First-principles data

Formula & Symmetry & Theory & Calculated min. direct gap [eV] \\
\hline
NbHfO₄ & C2/m, No. 12 & PBE0 & 2.069 \\